Calculated properties

1. ordered W0.5Mo0.5Te2 (space group Pmma), temperature: 600, bands: hse06, carriers: holes, doping: 19: r2SCAN's bands fitted to HSE06's (with spin-orbit coupling) HSE06+SOC band gap of the bands used 1.14 eV
2. BeGe3O7 (space group Cmcm): DFT (r2SCAN) G 69 GPa, Young's modulus E 179 GPa
3. chalcopyrite ZnGeP2: DFT (r2SCAN) mass density 4.17 g/cm³, decomposition energy ΔE_d (compound minus competing phases) -42 meV atom⁻¹, atomisation energy per atom 3.32 eV/atom; vs observed: density 4.17 g/cm³ (chalcopyrite)
4. YOBr (space group P4/nmm): DFT (r2SCAN) magnetic moment per atom 0.00 μ_B/atom
5. NbWO4 (space group Cmmm): optB86b-vdW magnetic moment per atom 0.00 μ_B/atom
6. La2CdZnTi2O9 (space group P21/c): hybrid DFT (HSE06) ε_s 52.0
7. Sr4Al2Ir2SbAsO6 (space group Pc): DFT (r2SCAN) ΔE_f -2.38 eV/atom
8. LaZn2Ga2 (space group I4/mmm): DFT (PBEsol) B_0 83 GPa
9. InSb2S4Cl (space group C2/m): r2SCAN+rVV10 mass density 4.74 g/cm³, decomposition energy ΔE_d (compound minus competing phases) 28 meV atom⁻¹, atomisation energy per atom 3.32 eV/atom
10. Ti2AlC MAX phase (space group P63/mmc): isotropic Eliashberg theory in r2SCAN isotropic Eliashberg T_c 0.0 K
11. Mg4NiGe (space group P4/nbm): DFT (r2SCAN) B_0 61 GPa
12. Cu2GeTe2S (space group Imm2): Eliashberg theory (on r2SCAN's linear response, with PBEsol's spin-orbit correction) linear specific heat coefficient γ_el (r2SCAN, incl. any SOC correction) 3.33 mJ/(mol K²), anisotropic Eliashberg T_c (r2SCAN, with any spin-orbit correction) 0.4 K, electron-phonon coupling strength 0.26, isotropic Eliashberg T_c 0.0 K, electron–phonon coupling constant times mean square phonon energy (r2SCAN, including any spin–orbit correction) 68 meV², logarithmic moment ω_log of the Eliashberg spectral function at the r2SCAN level, after any spin-orbit correction 10.4 meV
13. Cs2RbBaBiZrTe3 (space group P21/c): DFT (r2SCAN) mean atomic volume 51.2 Å^3/atom
14. (20-23) ordered Hf0.5Zr0.5B2 surface (space group P6/mmm): DFT (r2SCAN) surface energy per unit area 3.32 J m⁻²
15. Si2Te3 (space group Cm), temperature: 600, bands: hse06, carriers: electrons, doping: 19: strained cells' stresses (r2SCAN+rVV10) longitudinal elastic modulus (AMSET input) 21 GPa
16. Ga5P3Se3 (space group Pmc21): r2SCAN+rVV10 magnetic moment per atom 0.00 μ_B/atom
17. Cd2GaF7 (space group P21/c): DFT (r2SCAN) ε_elec from r2SCAN 2.60
18. NiSO4 (space group Cmcm): derived from harmonic phonons (r2SCAN, with PBEsol+U's Born charges) volumetric heat capacity at 298 K in the harmonic approximation (r2SCAN) 2.5 MJ/(m³·K)
19. MgSc4Te4Se (space group R3m): r2SCAN+rVV10 B_0 67 GPa
20. NaInSn3Ge2 (space group P21212): HSEsol ΔE_f -0.04 eV/atom
21. YTe3 (space group Cmcm): r2SCAN+rVV10 magnetic moment per atom 0.00 μ_B/atom
22. V4P3N (space group P63/mmc): DFT (r2SCAN) mass density 5.37 g/cm³, decomposition energy ΔE_d (compound minus competing phases) 75 meV atom⁻¹, atomisation energy per atom 5.16 eV/atom, electronic density of states at the Fermi level N(E_F) 0.45 per eV per atom
23. (061) TaW2B surface (space group Cmcm): DFT (PBEsol) surface energy per unit area 3.77 J m⁻²
24. K2ZnTiSe4 (space group I-42m): DFT (PBEsol) mass density 4.16 g/cm³, decomposition energy ΔE_d (compound minus competing phases) 49 meV atom⁻¹